Task: estimate the r2SCAN+rVV10 result for InCd₂TlCl₆ in C2/c.
Answer: average Bader volume per Tl atom 30.7 Å³, average Bader volume per Cd atom 18.0 Å³, average Bader volume per In atom 27.3 Å³ and average Bader volume per Cl atom 30.2 Å³

Task: estimate the DFT (r2SCAN) result for bertrandite (Be₄Si₂O₉H₂).
Answer: average Bader volume per Be atom 1.4 Å³, average Bader volume per H atom 2.4 Å³, average Bader volume per Si atom 2.7 Å³ and average Bader volume per O atom 15.1 Å³